{"compound": "the reaction RuO(C6H6)* → RuO* + C6H6* on Ru(0001)", "method": "rev-vdW-DF2", "dTS(Ru-C), breaking bond [Å]": 3.18, "absolute value of the transition-state imaginary frequency, frozen slab [cm^-1]": 85, "net Bader charge of the adsorbate at the transition state [e]": -0.82, "ZPVE correction to the forward barrier height [eV]": -0.01}